At the r²SCAN+rVV10 level, a single Rh atom adsorbed on Al(111) (not restricted to non-reactive adsorption) (remark: this method missed its lab check; it reacts with the surface, and a lower structure may well be missing) shows an adatom binding energy E_b, free-atom reference (positive = bound) of 5.53 eV. At the r²SCAN+rVV10 level, a single Ir adatom on bare monoclinic HfO2(-111) (unreacted with the surface) (remark: this method missed its lab check; rests on an intact structure that is metastable against reacting with the surface) shows an adatom binding energy E_b, free-atom reference (positive = bound) of 3.00 eV. At the DFT (PBEsol) level, a single Ta atom adsorbed on W(110) (unreacted adsorbed state) (remark: the same calculation in r2SCAN+rVV10 missed its lab check) shows an adatom binding energy E_b, free-atom reference (positive = bound) of 7.94 eV. According to RPBE, a single Ni atom adsorbed on Rh(111) (unreacted adsorbed state) (remark: the same calculation in r2SCAN+rVV10 missed its lab check) has an adatom binding energy E_b, free-atom reference (positive = bound) of 3.20 eV. According to r²SCAN+rVV10, a single Rh atom adsorbed on Cu(111) (unreacted adsorbed state) (remark: this method missed its lab check) has an adatom binding energy E_b, free-atom reference (positive = bound) of 3.47 eV. At the RPBE level, a single Ta atom adsorbed on Ru(0001) with a monolayer of H in the fcc hollow sites (not restricted to non-reactive adsorption) (remark: the same calculation in r2SCAN+rVV10 missed its lab check; it reacts with the surface, and a lower structure may well be missing) shows an adatom binding energy E_b, free-atom reference (positive = bound) of 5.81 eV. According to RPBE, a single Cu adatom on Mo(110) (unreacted with the surface) (remark: the same calculation in r2SCAN+rVV10 missed its lab check) has an adatom binding energy E_b, free-atom reference (positive = bound) of 2.95 eV. At the RPBE level, one Pt adatom on a bare (001)-oriented surface of the tetragonal W2N polymorph with the β-Mo2N crystal structure (unreacted adsorbed state) (remark: the same calculation in r2SCAN+rVV10 missed its lab check; the surface is metastable, as it has a lower form) shows an adatom binding energy E_b, free-atom reference (positive = bound) of 5.54 eV. At the r²SCAN+rVV10 level, a single Fe adatom on monolayer WSe2 (unreacted with the surface) (remark: this method missed its lab check) shows an adatom binding energy E_b, free-atom reference (positive = bound) of 1.28 eV. At the r²SCAN+rVV10 level, a single Rh adatom on a free monolayer of MoS2, with one top S in 16 missing (unreacted adsorbed state) (remark: this method missed its lab check) shows an adatom binding energy E_b, free-atom reference (positive = bound) of 4.73 eV. At the HSE06+D3(BJ)//r²SCAN+rVV10 level, Ir_1/α-MoO3(010) (adatom on the bare support) (unreacted adsorbed state) (remark: the same calculation in r2SCAN+rVV10 missed its lab check; the program warned about an electronic state) shows an adatom binding energy E_b, free-atom reference (positive = bound) of 3.88 eV. According to r²SCAN+rVV10, a single Co atom adsorbed on monolayer 1T-HfS2 (unreacted adsorbed state) (remark: this method missed its lab check) has an adatom binding energy E_b, free-atom reference (positive = bound) of 3.54 eV. According to DFT (PBEsol), a single Pt adatom on 4H-SiC(0001), with one H on each top Si atom (not restricted to non-reactive adsorption) (remark: the same calculation in r2SCAN+rVV10 missed its lab check; it reacts with the surface, and a lower structure may well be missing; the program warned about an electronic state) has an adatom binding energy E_b, free-atom reference (positive = bound) of 4.76 eV. According to DFT (PBEsol), a single Ru atom adsorbed on monolayer 1T-SnS2 (unreacted adsorbed state) (remark: the same calculation in r2SCAN+rVV10 missed its lab check) has an adatom binding energy E_b, free-atom reference (positive = bound) of 6.16 eV. According to rev-vdW-DF2, a single Rh adatom on bare Si(100), with buckled dimers (p(2×2)) (including any reaction with the surface) (remark: the same calculation in r2SCAN+rVV10 missed its lab check; an atom lies within the surface; it reacts with the surface, and a lower structure may well be missing) has an adatom binding energy E_b, free-atom reference (positive = bound) of 5.58 eV. According to r²SCAN+rVV10, a single Ti adatom on clean TaC(100) (unreacted adsorbed state) (remark: this method missed its lab check) has an adatom binding energy E_b, free-atom reference (positive = bound) of 3.57 eV. According to r²SCAN+rVV10, Ag_1/α-Al2O3(0001) (adatom on the bare support) (unreacted adsorbed state) (remark: this method missed its lab check) has an adatom binding energy E_b, free-atom reference (positive = bound) of 0.89 eV. According to HSE06+D3(BJ)//r²SCAN+rVV10, an isolated Rh adatom on clean β-Si3N4(0001) (unreacted adsorbed state) (remark: the same calculation in r2SCAN+rVV10 missed its lab check; the surface is metastable, as it has a lower form) has an adatom binding energy E_b, free-atom reference (positive = bound) of 4.61 eV. According to DFT (PBEsol), a single Cu adatom on TiN(111), with a full layer of O in the places of the next N, and H on one O in three (unreacted adsorbed state) (remark: the same calculation in r2SCAN+rVV10 missed its lab check; the intact adatom is only metastable; an idealized termination) has an adatom binding energy E_b, free-atom reference (positive = bound) of 1.25 eV. At the HSE06+D3(BJ)//r²SCAN+rVV10 level, a single Ta adatom on clean GaN(10-10) (unreacted adsorbed state) (remark: the same calculation in r2SCAN+rVV10 missed its lab check) shows an adatom binding energy E_b, free-atom reference (positive = bound) of 5.90 eV. According to DFT (PBEsol), Sn/c-TaN(100) (single adatom, clean distorted surface) (unreacted adsorbed state) (remark: the same calculation in r2SCAN+rVV10 missed its lab check; the program warned about an electronic state; a soft, vacancy-free slab, unlike the real crystal) has an adatom binding energy E_b, free-atom reference (positive = bound) of 3.59 eV. According to rev-vdW-DF2, a single Ag adatom on bare wurtzite ZnO(10-10) (unreacted with the surface) (remark: the same calculation in r2SCAN+rVV10 missed its lab check) has an adatom binding energy E_b, free-atom reference (positive = bound) of 1.15 eV. At the rev-vdW-DF2 level, a single W adatom on α-cristobalite SiO2(101) with 4.9 NH2 per nm² (unreacted adsorbed state) (remark: the same calculation in r2SCAN+rVV10 missed its lab check; may include a change of the surface itself; rests on an intact structure that is metastable against reacting with the surface; the surface is metastable, as it has a lower form) shows an adatom binding energy E_b, free-atom reference (positive = bound) of 1.23 eV. At the HSE06+D3(BJ)//r²SCAN+rVV10 level, a single Ni adatom on clean MgO(100) (unreacted adsorbed state) (remark: the same calculation in r2SCAN+rVV10 missed its lab check; the program warned about an electronic state) shows an adatom binding energy E_b, free-atom reference (positive = bound) of 1.32 eV. According to r²SCAN+rVV10, a single Ti atom adsorbed on Ir(111) (unreacted adsorbed state) (remark: this method missed its lab check) has an adatom binding energy E_b, free-atom reference (positive = bound) of 6.43 eV. According to rev-vdW-DF2, a single Ir adatom on bare bixbyite In2O3(111) (not restricted to non-reactive adsorption) (remark: the same calculation in r2SCAN+rVV10 missed its lab check; it reacts with the surface, and a lower structure may well be missing) has an adatom binding energy E_b, free-atom reference (positive = bound) of 4.82 eV. According to DFT (PBEsol), a single Rh adatom on bare RuO2(110) (unreacted with the surface) (remark: the same calculation in r2SCAN+rVV10 missed its lab check; includes a change of the slab's own moment; the slab's magnetism may be an artefact) has an adatom binding energy E_b, free-atom reference (positive = bound) of 3.98 eV. According to r²SCAN+rVV10, a single Cu adatom on bare β-Mo2N(001) (unreacted with the surface) (remark: this method missed its lab check; the slab's magnetism may be an artefact) has an adatom binding energy E_b, free-atom reference (positive = bound) of 3.54 eV. At the r²SCAN+rVV10 level, a single Rh adatom on Ti(0001) (unreacted with the surface) (remark: this method missed its lab check; the slab's magnetism may be an artefact) shows an adatom binding energy E_b, free-atom reference (positive = bound) of 6.31 eV. At the r²SCAN+rVV10 level, an isolated In adatom on graphene (unreacted adsorbed state) (remark: this method missed its lab check) shows an adatom binding energy E_b, free-atom reference (positive = bound) of 0.86 eV.